| crystal | case | functional | remark | molecular adsorption energy (negative if bound) [eV] |
|---|---|---|---|---|
| Ru(0001) (clean surface) | tricarbonyl(1,3-cyclohexadiene)ruthenium adsorbed on a full inhibitor layer of acetic acid (bound by AcOH → C2H3O2* + ½ H2; 7.6 per nm²), less one molecule per cell,, A = 1.57 nm² per cell | optB88-vdW//r²SCAN+rVV10 | not checked against measurements | -0.63 |
| W(110) (clean surface) | MoCl5 adsorbed on a full inhibitor layer of butanoic acid (bound by nPrCOOH → C4H7O* + O* + ½ H2; 4.0 per nm²), A = 1.48 nm² per cell | optB88-vdW//r²SCAN+rVV10 | not checked against measurements | -1.37 |
| a-Si3N4 with 4.3 F/nm² and 4.3 NH/nm² | MoF6 adsorbed, A = 1.16 nm² per cell | rev-vdW-DF2//r²SCAN+rVV10 | not checked against measurements; one patch of a glass that a learned potential made; the slab has a lower form | -0.32 |
| bare Mo(110) | MoCl5 adsorbed on a full inhibitor layer of hexafluoroacetylacetone (enol) (bound by Hhfac → C5HO2F6* + ½ H2; 2.6 per nm²), 1.54 nm² cell | optB88-vdW//r²SCAN+rVV10 | not checked against measurements; the adsorbed precursor has a lower state, perhaps behind a barrier | -0.62 |